- AlBN₂ (Pmma): rev-vdW-DF2 ΔHf -0.9 eV per atom
- Sc4SeTe5 (Cm): DFT (LDA) (remark: doubtful: it includes the strain energy of another functional's geometry) ΔHf -1.2 eV per atom
- Ag₅CuGe₂ (Pmm2): MACE-MPA-0 (machine-learned potential) ΔHf 0.1 eV per atom
- MoSn₂S₆ (R3̄): rev-vdW-DF2 (remark: doubtful: the reference from which the result counts may be unsound) ΔHf -0.5 eV per atom
- Na₄AuBiS₄ (C2/m): DFT (PBEsol) ΔHf -0.7 eV per atom
- SnSi₂ (I4/mmm): SevenNet-0 (machine-learned potential) ΔHf 0.3 eV per atom
- Ga2TeSe (P-6m2), P-6m2 order with 35% unlike pairs: PBE+D4 (remark: doubtful: it includes the strain energy of another functional's geometry) ΔHf -0.4 eV per atom
- SnGeO₂ (P4/nmm): rVV10 ΔHf -1.3 eV per atom
- ZrTi₂VC₄ (Pmmm): DFT (r2SCAN) (remark: doubtful: it includes the strain energy of another functional's geometry) ΔHf -0.9 eV per atom
- SnGe₇C₄ (Cm): DFT (PBE) ΔHf 0.6 eV per atom
- BaCaV₂O₆ (P6̄m2): DFT (PBE) ΔHf -2.5 eV per atom
- In2GaAlS6 (P-6m2): PW91 (remark: doubtful: it includes the strain energy of another functional's geometry) ΔHf -0.6 eV per atom